BaCaMn4P4 in Pm, no. 6 was studied in DFT-PBEsol (remark: doubtful), where its ρ equals 5.182 g/cc, its mean nearest-neighbor separation equals 2.408 Å, its lattice constant a equals 6.680 Å, its b-axis lattice constant equals 3.523 Å, its unit-cell parameter c equals 7.110 Å and its lattice angle β of the conventional cell equals 93.93 degrees.
Within DFT-r2SCAN, CsO8Sb2Ta in C2/m, no. 12 is found to have a ρ of 4.853 g/cc, a mean nearest-neighbor separation of 1.981 Å, a lattice constant a of 9.019 Å, a b-axis lattice constant of 5.760 Å, a unit-cell parameter c of 9.058 Å and a lattice angle β of the conventional cell of 94.70 degrees.
Mg5ZnS4TeSe in Pm was studied in DFT-r2SCAN, where its ρ equals 2.987 g/cc, its mean nearest-neighbor separation equals 2.458 Å, its lattice constant a equals 5.754 Å, its b-axis lattice constant equals 4.084 Å, its unit-cell parameter c equals 12.34 Å and its lattice angle β of the conventional cell equals 90.13 degrees.
Within DFT-PBEsol, Ca2O6TaZr in R3, no. 146 is found to have a ρ of 5.862 g/cc, a mean nearest-neighbor separation of 2.085 Å, a lattice constant a of 5.606 Å, a unit-cell parameter c of 14.00 Å and an avg. NN distance at the Zr site (6 neighbors) of 2.102 Å.
Within DFT-r2SCAN, CaO6SnTi2 in P4mm, no. 99 is found to have a ρ of 4.574 g/cc, a lattice constant a of 3.779 Å and an avg. NN distance at the Sn site (8 neighbors) of 2.581 Å.
CdMg2S4Zn in P3m1, no. 156 (P3m1 ordered phase, 30% dissimilar pairs) was studied in DFT-HSE06, where its ρ equals 3.248 g/cc, its mean nearest-neighbor separation equals 2.425 Å, its lattice constant a equals 4.003 Å and its unit-cell parameter c equals 26.13 Å.
Au2CdGeTe4 in I-42m, no. 121 was studied in DFT-r2SCAN, where its ρ equals 7.154 g/cc, its mean nearest-neighbor separation equals 2.697 Å, its lattice constant a equals 6.371 Å, its unit-cell parameter c equals 12.46 Å and its avg. NN distance at the Au site (4 neighbors) equals 2.719 Å.
Within DFT-r2SCAN, Ag3Au3La2Sr in P-62m, no. 189 is found to have a ρ of 9.487 g/cc, a mean nearest-neighbor separation of 2.929 Å, a lattice constant a of 8.242 Å, a unit-cell parameter c of 3.808 Å and an avg. NN distance at the Au site (3 neighbors) of 2.748 Å.
Within DFT-PBEsol, MnPt in Pmma is found to have a ρ of 14.54 g/cc, a mean nearest-neighbor separation of 2.678 Å, a lattice constant a of 4.448 Å, a b-axis lattice constant of 2.796 Å, a unit-cell parameter c of 4.590 Å and an avg. NN distance at the Mn site (12 neighbors) of 2.729 Å.
Within DFT-r2SCAN, Al2S3Se3Zr2 in Pm, no. 6 is found to have a ρ of 4.436 g/cc, a mean nearest-neighbor separation of 2.517 Å, a lattice constant a of 6.363 Å, a b-axis lattice constant of 6.058 Å, a unit-cell parameter c of 6.378 Å and a lattice angle β of the conventional cell of 119.9 degrees.
Ta2WPtSe8 in P-6m2 was studied in r2SCAN+D3(BJ), where its ρ equals 8.831 g/cc, its mean nearest-neighbor separation equals 2.564 Å, its lattice constant a equals 3.423 Å, its unit-cell parameter c equals 25.44 Å and its avg. NN distance at the Pt site (6 neighbors) equals 2.529 Å.
Within DFT-r2SCAN, AlCu2 in C2/c, no. 15 is found to have a ρ of 6.903 g/cc, a mean nearest-neighbor separation of 2.542 Å, a lattice constant a of 7.709 Å, a b-axis lattice constant of 4.526 Å, a unit-cell parameter c of 5.114 Å and a lattice angle β of the conventional cell of 123.8 degrees.